* MgHgSe2 (space group Cm), (010) surface, 8.6 Å film: DFT-LDA electron affinity 4.51 eV
* Zr2Ag3 (space group I4/mmm): hybrid DFT (HSE06) (remark: doubtful: it includes the strain energy of another functional's geometry) energy of formation -0.07 eV per atom
* K2ScBiTe4 (space group P2/m), Cl at the Te position (next to 2 Bi, 3 K and 1 Sc), on 1 of 16 sublattice sites: hybrid DFT (HSE06) calculated widest gap near the Fermi level 1.667 eV, calculated gap between filled and empty levels 0.000 eV
* RbKMnF6 (space group F-43m): DFT (r2SCAN) net moment 0.33 μB per atom